According to transition-state theory with Eckart tunneling on PBE0-D3(BJ)//ωB97X-D3(BJ), the gas-phase protolysis TaCp(CO)4 + HCOOH → Ta(HCOO)(CO)4 + CpH (remark: the same calculation in ωB97M-V missed its lab check on rates) has a decadic logarithm of the reaction rate constant in cm³ per molecule per second at 100 °C in the high-pressure limit of -33.9, a decadic logarithm of the reaction rate constant in cm³ per molecule per second at 200 °C in the high-pressure limit of -30.0, a decadic logarithm of the reaction rate constant in cm³ per molecule per second at 300 °C in the high-pressure limit of -27.4 and a decadic logarithm of the reaction rate constant in cm³ per molecule per second at 400 °C in the high-pressure limit of -25.5.

According to DFT-r2SCAN, an O atom (bonded to 1 In and 3 Zn; 3.78 Å from the defect) at interstitial H (charge -1; as a hydroxyl; nearest metals Ga at 2.3 Å, Zn at 2.4 Å, Zn at 2.5 Å, Zn at 2.6 Å and In at 2.6 Å) in non-crystalline InGaZnO4 formed by cooling at 3 kelvin per picosecond (remark: not checked against measurements; a learned potential made the glass; it may ionize in a larger cell; metals trap two of the electrons, and in HSE06 such forms are almost never as stable as charge +1; without the cell's charged background, about 0.2 eV higher per unit of positive charge; with the core hole its sign may differ) has an O 1s BE shift (initial state only) vs. mean O BE of the defect-free film of 0.15 eV and a ΔEB(O 1s, initial state) with respect to the same site in the defect-free cell of 0.49 eV.

At the harmonic transition-state theory on rev-vdW-DF2 level, the reaction CoCp(CO)2* → Co(CO)2* + (Cp)* on Si-terminated CoSi2(111) precovered with 8.1 H per nm² (1.49 nm² cell) (remark: this method missed its lab check on clean surfaces' barriers; the layer has a lower arrangement that the search missed; DFT didn't follow the whole path; may be too fast, as any rise to the separated fragments isn't counted) shows a log10 k_fwd (s⁻¹) at 200 °C of 6.0, a log10 k_fwd (s⁻¹) at 300 °C of 7.2, a log10 k_fwd (s⁻¹) at 400 °C of 8.0 and a log10 of the reactive uptake coefficient at 300 °C, excluding site blocking by the layer of -0.1.

According to ωB97M-V//r2SCAN+rVV10, the etch step *HfBr2 + HBr(g) → *HfBr2-Br + H (on 1 O), where Br is shared with Hf (HBr splitting its H-Br bond; once the site has reacted with 2 HBr) on m-HfO2(001), clean surface (1.06 nm² cell) (remark: not checked against measurements; the surface is metastable, as it has a lower form) has a ΔE‡ relative to the adsorbed state of 0.10 eV, a relative energy of the transition state, with the separated reactants as zero of -0.20 eV and an overall energy barrier (largest energy rise from any state to any later state) of 0.10 eV.